Computed values

BiNb2S4 (R-3m, #166) / DFT-r2SCAN / formation energy: -1.06 eV per atom